| Compound | Symmetry | Method | Result |
|---|---|---|---|
| Ca2LaCu2GaO7 | Ima2 | r2SCAN | electron density-of-states effective mass 1.5 m_0; Nc at 300 K 4.8e+19 per cm³; energy separation to the next conduction band of the same spin 0.00 eV; hole mass 0.68 m_0; density of states effective mass of holes 2.2 m_0; VB effective density of states at 300 K 7.9e+19 per cm³ |
| Li2InAlF6 | Imm2 | r2SCAN | electron density-of-states effective mass 1.8 m_0; Nc at 300 K 5.9e+19 per cm³; energy separation between the two lowest conduction bands 1.71 eV; hole mass 2.1 m_0; density of states effective mass of holes 8.1 m_0; VB effective density of states at 300 K 5.8e+20 per cm³ |
| (NO2)TaF6 | Cmmm | r2SCAN+rVV10 | electron density-of-states effective mass 9.9 m_0; Nc at 300 K 7.8e+20 per cm³; energy separation between the two lowest conduction bands 0.03 eV; hole mass 10 m_0; density of states effective mass of holes 21 m_0; VB effective density of states at 300 K 2.5e+21 per cm³ |
| Ac3WO7 | Cmcm | r2SCAN+U | electron density-of-states effective mass 1.3 m_0; Nc at 300 K 3.7e+19 per cm³; energy separation to the next conduction band of the same spin 0.22 eV; hole mass 3.9 m_0; density of states effective mass of holes 3.9 m_0; VB effective density of states at 300 K 2e+20 per cm³ |
| CrTi2F9 | C2 | r2SCAN+U | electron density-of-states effective mass 3.2 m_0; Nc at 300 K 1.4e+20 per cm³; energy separation to the next conduction band of the same spin 0.13 eV; ΔE from CBM to opposite-spin CBM 0.06 eV; hole mass 11 m_0; density of states effective mass of holes 13 m_0 |
| PON9 | P21/c | r2SCAN+rVV10 | electron density-of-states effective mass 6.6 m_0; Nc at 300 K 4.2e+20 per cm³; energy separation between the two lowest conduction bands 0.00 eV; hole mass 10 m_0; density of states effective mass of holes 13 m_0; VB effective density of states at 300 K 1.1e+21 per cm³ |
| Rb4CdNp3O12 | Im-3m | r2SCAN | electron density-of-states effective mass 5.5 m_0; Nc at 300 K 3.2e+20 per cm³; energy separation to the next conduction band of the same spin 0.00 eV; density of states effective mass of holes 48 m_0; VB effective density of states at 300 K 8.4e+21 per cm³; energy separation to the next valence band of the same spin 0.00 eV |
| RbAg(SeO4)2 | C2/m | r2SCAN | electron density-of-states effective mass 9.3 m_0; Nc at 300 K 7.1e+20 per cm³; energy separation between the two lowest conduction bands 4.19 eV; hole mass 4.6 m_0; density of states effective mass of holes 16 m_0; VB effective density of states at 300 K 1.6e+21 per cm³ |
| Ba2LaPaS6 | P21/c | r2SCAN+rVV10 | electron density-of-states effective mass 21 m_0; Nc at 300 K 2.4e+21 per cm³; energy separation between the two lowest conduction bands 0.00 eV; hole mass 3.4 m_0; density of states effective mass of holes 6.4 m_0; VB effective density of states at 300 K 4e+20 per cm³ |
| ZrTaN3 | Pnma | r2SCAN | electron density-of-states effective mass 1.5 m_0; Nc at 300 K 4.4e+19 per cm³; energy separation between the two lowest conduction bands 0.48 eV; hole mass 0.53 m_0; density of states effective mass of holes 0.62 m_0; VB effective density of states at 300 K 1.2e+19 per cm³ |
| Zn2RhF8 | C2/m | r2SCAN | electron density-of-states effective mass 8.3 m_0; Nc at 300 K 6e+20 per cm³; energy separation to the next conduction band of the same spin 2.18 eV; ΔE from CBM to opposite-spin CBM 1.86 eV; hole mass 10 m_0; density of states effective mass of holes 5.2 m_0 |
| CsH2PO2 | Pnma | r2SCAN | electron density-of-states effective mass 2.7 m_0; Nc at 300 K 1.1e+20 per cm³; energy separation between the two lowest conduction bands 0.00 eV; hole mass 6.9 m_0; density of states effective mass of holes 11 m_0; VB effective density of states at 300 K 9.5e+20 per cm³ |